DFT results

Formula & Space group & Method & Calculated band gap [eV] \\
\hline
InRbAsH & P63mc & DD-r2SCANH & 1.56 \\